Relaxed structures from a DFT study of P on Se's site in WSe2 (P63/mmc); 2H polytype, at the measured lattice

They can include metastable forms, forms that only their symmetry keeps from distorting, and reference structures, such as a clean host or a free molecule. Many lattices were held, and may come from another functional. Learned potentials proposed many of the starting structures, and made any amorphous part.

A supercell with the defect (1 P, 47 Se and 24 W atoms, net moment 1 μB), relaxed in r2SCAN:
72
Lattice="-9.846 5.6846 0 -9.846 -5.6846 0 3.282 0 12.96" pbc="T T T"
Se -8.193 -4.744 1.594
Se -13.124 -1.895 1.554
Se -9.84 -1.907 1.594
Se -6.561 -1.898 1.593
Se -3.279 -1.888 1.593
Se -8.208 0.942 1.591
Se -4.926 0.948 1.594
Se -1.628 0.948 1.595
Se -14.757 0.952 1.595
Se -11.489 0.952 1.594
Se -9.842 3.788 1.595
Se -6.561 3.779 1.594
W -9.826 -3.8 3.262
W -6.552 -3.79 3.26
W -14.739 -0.963 3.26
W -11.502 -0.961 3.255
W -8.202 -0.95 3.256
W -4.92 -0.946 3.258
W -1.633 -0.945 3.259
W -13.122 1.907 3.261
W -9.842 1.891 3.257
W -6.567 1.888 3.257
W -3.276 1.921 3.258
W -8.197 4.73 3.26
P -13.121 -1.897 4.766
Se -8.191 -4.746 4.925
Se -9.854 -1.899 4.916
Se -6.562 -1.895 4.922
Se -3.28 -1.885 4.924
Se -14.756 0.938 4.919
Se -11.492 0.936 4.918
Se -8.21 0.941 4.924
Se -4.918 0.959 4.918
Se -1.64 0.957 4.919
Se -9.843 3.786 4.923
Se -6.548 3.782 4.919
Se -9.853 -3.786 8.043
Se -6.569 -3.787 8.044
Se -14.77 -0.948 8.038
Se -11.499 -0.949 8.036
Se -8.211 -0.944 8.044
Se -4.929 -0.944 8.044
Se -1.646 -0.945 8.043
Se -13.133 1.898 8.043
Se -9.852 1.898 8.044
Se -6.569 1.897 8.044
Se -3.288 1.904 8.036
Se -8.21 4.74 8.043
W -8.213 -4.735 9.707
W -13.136 -1.894 9.708
W -9.857 -1.891 9.706
W -6.572 -1.893 9.709
W -3.289 -1.893 9.708
W -14.776 0.947 9.706
W -11.495 0.946 9.706
W -8.213 0.949 9.709
W -4.928 0.951 9.707
W -1.651 0.95 9.705
W -9.854 3.792 9.709
W -6.569 3.792 9.706
Se -9.854 -3.787 11.373
Se -6.57 -3.789 11.375
Se -14.775 -0.945 11.375
Se -11.495 -0.945 11.375
Se -8.212 -0.946 11.375
Se -4.929 -0.944 11.375
Se -1.648 -0.944 11.375
Se -13.134 1.896 11.374
Se -9.854 1.897 11.375
Se -6.57 1.898 11.374
Se -3.288 1.897 11.375
Se -8.21 4.74 11.375

A supercell with the defect (1 P, 47 Se and 24 W atoms, net moment 1 μB), relaxed in HSE06:
72
Lattice="-9.846 5.6846 0 -9.846 -5.6846 0 3.282 0 12.96" pbc="T T T"
Se -8.19 -4.745 1.609
Se -13.122 -1.896 1.571
Se -9.837 -1.908 1.608
Se -6.559 -1.898 1.608
Se -3.278 -1.887 1.607
Se -8.207 0.942 1.605
Se -4.926 0.947 1.607
Se -1.625 0.948 1.609
Se -14.754 0.953 1.61
Se -11.488 0.954 1.607
Se -9.841 3.788 1.609
Se -6.56 3.779 1.608
W -9.823 -3.8 3.264
W -6.55 -3.789 3.262
W -14.741 -0.961 3.262
W -11.496 -0.958 3.257
W -8.201 -0.95 3.258
W -4.92 -0.945 3.26
W -1.631 -0.944 3.26
W -13.12 1.908 3.262
W -9.841 1.892 3.259
W -6.566 1.888 3.259
W -3.275 1.915 3.26
W -8.197 4.729 3.262
P -13.118 -1.896 4.748
Se -8.188 -4.747 4.914
Se -9.85 -1.9 4.906
Se -6.561 -1.895 4.912
Se -3.279 -1.884 4.913
Se -14.754 0.94 4.909
Se -11.49 0.939 4.907
Se -8.209 0.941 4.913
Se -4.918 0.957 4.908
Se -1.637 0.956 4.908
Se -9.842 3.786 4.912
Se -6.549 3.781 4.909
Se -14.771 -0.949 8.049
Se -11.501 -0.949 8.048
Se -3.289 1.904 8.048
Se -9.855 -3.786 8.054
Se -6.571 -3.787 8.054
Se -8.213 -0.944 8.055
Se -4.931 -0.945 8.055
Se -1.648 -0.945 8.054
Se -13.135 1.897 8.053
Se -9.854 1.897 8.055
Se -6.571 1.897 8.054
Se -8.212 4.74 8.054
W -8.214 -4.735 9.705
W -13.137 -1.894 9.707
W -9.858 -1.892 9.705
W -6.574 -1.893 9.707
W -3.291 -1.894 9.706
W -14.778 0.947 9.704
W -11.497 0.946 9.705
W -8.214 0.949 9.708
W -4.93 0.951 9.705
W -1.652 0.95 9.704
W -9.855 3.792 9.707
W -6.571 3.792 9.705
Se -9.855 -3.787 11.359
Se -6.571 -3.789 11.36
Se -14.777 -0.945 11.361
Se -11.496 -0.945 11.362
Se -8.214 -0.946 11.361
Se -4.931 -0.944 11.36
Se -1.65 -0.944 11.36
Se -13.136 1.896 11.36
Se -9.855 1.897 11.361
Se -6.571 1.897 11.36
Se -3.289 1.897 11.361
Se -8.212 4.74 11.36

A supercell with the defect (1 P, 47 Se and 24 W atoms, net moment 1 μB), relaxed in PBEsol:
72
Lattice="-9.846 5.6846 0 -9.846 -5.6846 0 3.282 0 12.96" pbc="T T T"
Se -8.191 -4.744 1.597
Se -13.121 -1.896 1.56
Se -9.837 -1.907 1.597
Se -6.557 -1.899 1.597
Se -3.275 -1.89 1.596
Se -14.754 0.95 1.598
Se -8.204 0.942 1.594
Se -4.922 0.947 1.598
Se -1.626 0.948 1.598
Se -11.486 0.95 1.597
Se -9.839 3.787 1.598
Se -6.557 3.779 1.598
W -9.824 -3.799 3.269
W -6.549 -3.791 3.267
W -14.737 -0.962 3.267
W -11.498 -0.961 3.263
W -8.199 -0.95 3.263
W -4.916 -0.946 3.265
W -1.63 -0.945 3.266
W -13.118 1.906 3.267
W -9.839 1.891 3.264
W -6.563 1.887 3.265
W -3.273 1.918 3.266
W -8.194 4.73 3.267
P -13.118 -1.897 4.786
Se -8.188 -4.746 4.935
Se -9.852 -1.898 4.927
Se -6.559 -1.896 4.932
Se -3.277 -1.887 4.934
Se -14.753 0.936 4.929
Se -11.489 0.934 4.928
Se -8.207 0.94 4.935
Se -4.913 0.958 4.929
Se -1.638 0.957 4.928
Se -9.84 3.785 4.933
Se -6.544 3.782 4.929
Se -9.856 -3.784 8.032
Se -6.572 -3.787 8.032
Se -14.772 -0.948 8.028
Se -11.503 -0.949 8.026
Se -8.213 -0.944 8.033
Se -4.931 -0.944 8.034
Se -1.649 -0.944 8.032
Se -13.135 1.897 8.032
Se -9.855 1.898 8.034
Se -6.572 1.898 8.033
Se -3.29 1.907 8.025
Se -8.213 4.74 8.032
W -8.216 -4.734 9.699
W -13.14 -1.893 9.702
W -9.86 -1.89 9.699
W -6.575 -1.893 9.701
W -3.292 -1.893 9.7
W -14.78 0.948 9.698
W -11.498 0.946 9.699
W -8.216 0.95 9.702
W -4.931 0.952 9.699
W -1.655 0.951 9.698
W -9.857 3.792 9.701
W -6.573 3.793 9.699
Se -9.857 -3.787 11.369
Se -6.573 -3.788 11.371
Se -14.778 -0.944 11.373
Se -11.498 -0.945 11.374
Se -8.216 -0.945 11.372
Se -4.932 -0.943 11.371
Se -1.651 -0.943 11.371
Se -13.137 1.896 11.371
Se -9.856 1.898 11.372
Se -6.572 1.898 11.371
Se -3.291 1.897 11.373
Se -8.213 4.74 11.371

A supercell with the defect (1 P, 47 Se and 24 W atoms, net moment 1 μB), relaxed in RPBE:
72
Lattice="-9.846 5.6846 0 -9.846 -5.6846 0 3.282 0 12.96" pbc="T T T"
Se -13.123 -1.895 1.533
Se -8.193 -4.742 1.572
Se -9.839 -1.906 1.57
Se -6.561 -1.898 1.57
Se -3.278 -1.887 1.57
Se -8.207 0.944 1.568
Se -4.924 0.948 1.57
Se -1.628 0.949 1.571
Se -14.757 0.952 1.571
Se -11.488 0.952 1.569
Se -9.841 3.789 1.571
Se -6.56 3.782 1.571
W -9.826 -3.798 3.263
W -6.551 -3.789 3.262
W -14.739 -0.961 3.261
W -11.499 -0.959 3.256
W -8.202 -0.949 3.257
W -4.92 -0.945 3.259
W -1.631 -0.943 3.26
W -13.121 1.907 3.26
W -9.842 1.893 3.258
W -6.565 1.89 3.257
W -3.275 1.92 3.259
W -8.197 4.731 3.261
P -13.119 -1.896 4.793
Se -8.19 -4.745 4.949
Se -9.855 -1.898 4.942
Se -6.562 -1.894 4.947
Se -3.28 -1.886 4.947
Se -14.754 0.937 4.944
Se -11.492 0.935 4.941
Se -8.208 0.943 4.947
Se -4.915 0.961 4.942
Se -1.641 0.959 4.943
Se -9.843 3.786 4.948
Se -6.544 3.784 4.943
Se -9.854 -3.786 8.019
Se -6.57 -3.789 8.019
Se -11.502 -0.951 8.011
Se -14.769 -0.95 8.011
Se -8.211 -0.945 8.02
Se -4.929 -0.944 8.021
Se -1.647 -0.946 8.019
Se -13.133 1.896 8.018
Se -9.852 1.897 8.021
Se -6.57 1.895 8.02
Se -3.289 1.905 8.011
Se -8.211 4.739 8.019
W -8.214 -4.736 9.706
W -13.138 -1.895 9.708
W -9.859 -1.892 9.706
W -6.573 -1.894 9.708
W -3.291 -1.895 9.708
W -14.777 0.945 9.704
W -11.496 0.944 9.706
W -8.214 0.948 9.709
W -1.653 0.95 9.704
W -4.929 0.951 9.706
W -9.855 3.791 9.709
W -6.57 3.791 9.705
Se -9.854 -3.788 11.396
Se -6.571 -3.79 11.398
Se -14.776 -0.946 11.399
Se -11.496 -0.946 11.4
Se -8.213 -0.948 11.398
Se -4.929 -0.945 11.399
Se -1.649 -0.944 11.399
Se -13.136 1.894 11.397
Se -9.855 1.896 11.399
Se -6.571 1.897 11.398
Se -3.289 1.895 11.4
Se -8.21 4.738 11.398
